Calculated properties

We ran HSE06+D3(BJ) on trigonal SnHfS4 (P-3m1, no. 164) and found that its theoretical VBM–CBM gap is 1.96 eV. When Hf2SnO (Cc) is calculated with PBEsol (remark: doubtful: it relaxed to a cell whose proportions differ from the given one's by over 8%), the enthalpy of formation is -1.42 eV/atom. Experiment gives AgInTe2 (I-42d) a formation enthalpy of -123 kJ/mol. We ran LDA on AgInTe2 (P21) and found that its enthalpy of formation is -0.13 eV/atom. We ran evGW0@r2SCAN on orthorhombic C2H2N2O (Pnma, no. 62) (P = 3 GPa) and found that its theoretical VBM–CBM gap is 7.21 eV. We ran HSE06 on Lu2ScAuO6 (P-1) (on the lattice of Lu2ScCuO6) and found that its strong optical absorption onset E_onset at 10 μm⁻¹ is 4.322 eV, its reflectivity R(λ = 589 nm) is 13.94 %, its optical constant n at 589 nm is 2.192, its absorption index k at 589 nm is 0.000, its optical constant n at 193 nm is 2.400 and its absorption index k at 193 nm is 0.373. When monoclinic BeAs2 (C2/c, no. 15) ((001) biaxial strain, ε = -0.8%) is calculated with HSE06, the theoretical minimum direct energy gap is 1.102 eV, the hole conductivity effective mass (directional harmonic mean) is 0.216 m_e, the strain energy per atom is 1.269 meV per atom and the ⟨σ∥⟩ (tension positive) is -1.266 GPa. When tetragonal InHf2Ge (P4/mmm, no. 123) is calculated with PBEsol, the density of states within about 0.2 eV of the Fermi energy is 0.392 states/eV per atom and the average band velocity magnitude at EF is 5.590 10⁵ m/s. We ran rev-vdW-DF2 on Pd2TeSe3 (Pc) and found that its enthalpy of formation is -0.27 eV/atom. When monoclinic Ni3Ru7 (C2/m, no. 12) is calculated with r2SCAN, the density of states within about 0.2 eV of the Fermi energy is 1.164 states/eV per atom. When Mo4CoGaS8 (F-43m) is calculated with PBEsol, the theoretical VBM–CBM gap is 0.00 eV. We ran WC on trigonal Ag3CeAs2 (P-3m1, no. 164) and found that its density of states within about 0.2 eV of the Fermi energy is 1.496 states/eV per atom, its spin polarisation in the vicinity of the Fermi level is 86.52 % and its largest on-site spin moment is 0.811 μ_B. We ran PET-MAD-S 1.6 (machine-learned potential) on trigonal Al4GaBAs6 (P3m1, no. 156) and found that its elastic constant C44 is 39.60 GPa, its ν (Hill average) is 0.250, its Vickers hardness HV from an empirical formula is 6.653 GPa, its longitudinal sound velocity vl (polycrystalline) is 5.652 km/s, its transverse wave speed cT in a polycrystalline solid is 3.265 km/s and its θD^el is 388.9 K.